## GaP [F-43m, No. 216], (111) intrinsic stacking fault, under 3% compressive strain along the plane's normal, counting the work against that constant stress, repeated every 52 Å
HSE06 on r2SCAN geometries results
remark: not checked against measurements
computed band gap of the perfect crystal: 1.977 eV

## InN [P6$_{3}$mc, No. 186], Holt-type inversion domain boundary on (10-10), after sliding sideways from the ideal structure, repeated every 31 Å
HSE06 on r2SCAN geometries results
remark: not checked against measurements; the cell has little or no gap
computed band gap of the perfect crystal: 0.676 eV

## Ge [Fd-3m, No. 227], (111) intrinsic stacking fault, under 3% compressive strain along the plane's normal, counting the work against that constant stress, repeated every 45 Å
HSE06 on r2SCAN geometries results
remark: not checked against measurements
computed band gap of the perfect crystal: 0.342 eV

## ZnTe [F-43m, No. 216], coherent (111) twin boundary, a rotation twin, under 2% tensile biaxial strain in the plane, repeated every 35 Å
HSE06 on r2SCAN geometries results
remark: not checked against measurements
computed band gap of the perfect crystal: 1.962 eV

## SiC [P6$_{3}$mc, No. 186], (5,2) SF on the (0001) plane, 4H polytype, Zhdanov numbers counted towards the Si face, repeated every 48 Å
TASK on r2SCAN geometries results
remark: not checked against measurements
computed band gap of the perfect crystal: 2.961 eV

## CdS [P6$_{3}$mc, No. 186], prismatic-plane stacking fault on (11-20), with a shift of 1/2[1-101], repeated every 29 Å
TASK on r2SCAN geometries results
remark: not checked against measurements
computed band gap of the perfect crystal: 2.770 eV

## BAs [F-43m, No. 216], coherent (111) twin boundary, a rotation twin, under 3% compressive strain along the plane's normal, counting the work against that constant stress, repeated every 35 Å
HSE06 on r2SCAN geometries results
remark: not checked against measurements
computed band gap of the perfect crystal: 1.592 eV

## AlN [F-43m, No. 216], (111) nanotwin three interplanar spacings thick, both faces together, repeated every 53 Å
r2SCAN results
remark: not checked against measurements
computed band gap of the perfect crystal: 3.943 eV

## ZnSe [F-43m, No. 216], four-layer hexagonal inclusion on (111), both faces together, repeated every 52 Å
HSE06 on r2SCAN geometries results
remark: not checked against measurements
computed band gap of the perfect crystal: 2.420 eV

## InP [F-43m], intrinsic stacking fault on (111), under 3% tensile strain along the plane's normal, counting the work against that constant stress, repeated every 49 Å
TASK on r2SCAN geometries results
remark: not checked against measurements
computed band gap of the perfect crystal: 1.528 eV

## GaAs [F-43m, No. 216], extrinsic (extra-plane) stacking fault on (111), repeated every 52 Å
r2SCAN results
remark: not checked against measurements
computed band gap of the perfect crystal: 0.958 eV